When TiMnRhGe (space group F-43m) (on the lattice of TiMnRhSn) is calculated with DFT (LDA) (remark: doubtful; without LO-TO splitting), the highest zone-center phonon frequency is 210 cm-1.
When the yttrium indium germanide Y2InGe (space group No. 38) (lattice parameters set to La2InGe values) is calculated with hybrid DFT (HSE06), the density of states within about 0.2 eV of the Fermi level is 0.585 states/eV per atom and the mean Fermi velocity is 4.155 10⁵ m/s.